First-principles data

compound & symmetry & method & remark & energy of mixing from CoFe and CoAl in the Pm-3m structure [meV/atom] \\
\hline
Co4AlFe3 & Im-3m & PW91 & doubtful: it includes the strain energy of another functional's geometry & 3.453 \\